Task: estimate the HSE06+D3 result for Hg4Se3S5O28 [P1].
Answer: formation energy -0.9 eV/atom

Task: estimate the DFT-r2SCAN result for NiAs-type CoAs.
Answer: formation energy -0.2 eV/atom
Experiment gives CoAs (Pnma) a formation enthalpy of -56.9 kJ/mol, or -0.295 eV/atom.

Q: What does DFT-r2SCAN give for K₂TaAsO₆ [Fm3̄m]?
A: The formation energy is -2.2 eV/atom.

Task: estimate the DFT-r2SCAN result for Gd₂Ni₂Al [Immm].
Answer: formation energy -0.5 eV/atom

Q: What does DFT-r2SCAN give for Pb₅Sn₄Te₁₀ [C2/m]?
A: The formation energy is -0.4 eV/atom.

Task: estimate the DFT-r2SCAN result for ScRuH [Pmma].
Answer: formation energy -0.6 eV/atom

Task: estimate the DFT-r2SCAN result for CaAu₁₂Pb₃Bi₂ [Imm2].
Answer: formation energy -0.2 eV/atom

Q: What does r2SCAN+rVV10 give for ScAlCO [R3̄m]?
A: The formation energy is -1.9 eV/atom.

Task: estimate the r2SCAN+rVV10 result for CaZnP₂O₇ [P2₁].
Answer: formation energy -2.6 eV/atom

Task: estimate the r2SCAN+rVV10 result for MgGaAlTe₄ [I4̄].
Answer: formation energy -0.6 eV/atom

Q: What does DFT-PBE give for TiSb2 [I4/mcm]?
A: The formation energy is -0.4 eV/atom.

Task: estimate the DFT-r2SCAN result for DyTaO4 [P2/c].
Answer: formation energy -3.6 eV/atom

Q: What does DFT-r2SCAN give for LaCuOS [P4/nmm]?
A: The formation energy is -2.2 eV/atom.

Task: estimate the DFT-r2SCAN result for KNa2 [P63/mmc].
Answer: formation energy 0.0 eV/atom
Measurements on it find a formation enthalpy of -1.82 kJ/mol, or -0.00629 eV/atom (C14 (MgZn2 type)).

Q: What does r2SCAN+rVV10 give for TlMgCl3 [Pnma]?
A: The formation energy is -1.8 eV/atom.

Q: What does DFT-r2SCAN give for SrMgNi₃Zn [P6̄m2]?
A: The formation energy is -0.1 eV/atom.

Task: estimate the DFT-r2SCAN result for Ti5(CN2)HeN5 [P4/mmm] (no spin).
Answer: formation energy -1.3 eV/atom

Q: What does r2SCAN+rVV10 give for NaLaPo₂ [R3̄m]?
A: The formation energy is -1.4 eV/atom.

Q: What does DFT-r2SCAN give for Os2GaB [Amm2]?
A: The formation energy is 0.0 eV/atom.

Task: estimate the r2SCAN+rVV10 result for Tl₂Cd₂O₃ [C2/m].
Answer: formation energy -0.9 eV/atom

Q: What does DFT-r2SCAN give for Ti₂Hg₂C [P3̄m1]?
A: The formation energy is -0.6 eV/atom.

Q: What does vdW-DF3-opt2 give for Bi(IO₃)₂Br [C2]?
A: The formation energy is -0.6 eV/atom.

Q: What does DFT-r2SCAN give for CaPd₆Sn [P4/mmm]?
A: The formation energy is -0.5 eV/atom.

Task: estimate the r2SCAN+rVV10 result for PdTe₃ [R3̄m].
Answer: formation energy -0.2 eV/atom